Simulation summary

r2SCAN+rVV10 run on bare TiN(100) surface, surface Ti atom (bonded to H and 5 N; 0.1 Å above the adsorbate-free surface's top heavy atom) beside the adsorbed product of the step H2S → SH* + H* (H2S dissociates at a bond to H), coverage 0.86 per nm² (remark: the product may have lower forms) finished: bond distance R(Ti–H) = 1.76 Å, distance from Ti to its nearest bonded N neighbour = 2.09 Å, distance from Ti to its farthest bonded N neighbor = 2.22 Å
r2SCAN+rVV10 run on pristine C54 TiSi₂(001), surface Ti atom (bonded to H and 8 Si, and to Se of the adsorbate; level with the adsorbate-free surface's top heavy atom) beside reacted H2Se (split into HSe (on Si and Ti) and H (on Si and Ti)), coverage 0.64 per nm² (remark: the thin slab distorts; the surface is metastable, as it has a lower form; other products may be lower) finished: bond distance R(Ti–H) = 1.98 Å, distance from Ti to its nearest bonded Si neighbour = 2.60 Å, distance from Ti to its farthest bonded Si neighbor = 3.01 Å, r(Ti_surf–Se_ads) = 2.69 Å